one-shot HSE06 on r²SCAN+rVV10 orbitals and geometries run on free-standing (111) slab of polar orthorhombic (Pca21) ZrO₂ with 6 cation layers, polar axis c, 1×2 cell, with 2 × (OH⁻ added on the positive face and H⁺ added on the negative face) per 92 Å² cell (remark: this method missed its lab check; sensitive to the arrangement of H; the k-mesh can miss a band edge) finished: ionisation energy from the bulk band edge (polarisation's positive face) = 7.45 eV, IE from the bulk valence band edge (P⁻ face) = 7.19 eV
one-shot HSE06 on r²SCAN+rVV10 orbitals and geometries run on free-standing (011) slab of polar orthorhombic (Pca21) HfO₂ with 12 cation layers, polar axis c, with 3 H2O taken up on each face and 1 × (H⁺ taken off on the positive face and H⁺ added on the negative face) per 37 Å² cell (remark: not checked against measurements; some molecules are loosely bound and turn easily; sensitive to the arrangement of H; the k-mesh can miss a band edge) finished: ionization energy I at the face with positive polarization charge = 7.27 eV, ionization energy (IE) at the face with negative polarization charge = 7.19 eV, electron affinity of the positive polar surface = 1.18 eV, EA (negative polar face) = 1.09 eV, calculated energy gap (counting any surface states) = 6.10 eV
r²SCAN+rVV10 run on m-Hf₀.₅Zr₀.₅O₂ (011) slab in vacuum (P21/c, 8 cation layers), Hf and Zr in alternate planes, with 1 × (O replaced by NH) on each face per 38 Å² cell (remark: the same calculation in HSE06 missed its lab check; sensitive to the arrangement of H; the k-mesh can miss a band edge) finished: ionization energy from the bulk VBM at the surface with the higher vacuum level = 6.38 eV, ionisation potential from the bulk valence band maximum at the lower-vacuum-level face = 6.33 eV